{"formula": "Cl6 Sc1 Sn1 Tl1", "sg": "P312", "xc": "r2SCAN+rVV10", "E_hull [meV per atom]": 43, "E_coh per atom [eV per atom]": 3.76, "crystal density [g cm⁻³]": 3.52, "heat of formation with spin-orbit effects included [eV per atom]": -1.742}